DFT results

Q: What does r²SCAN+rVV10 give for MgCr2Se4 [Fd-3m]?
A: The formation energy is -1.0 eV per atom.

Q: What does DFT (r2SCAN) give for BaSb2O6 [P-31m]?
A: The formation energy is -2.1 eV per atom.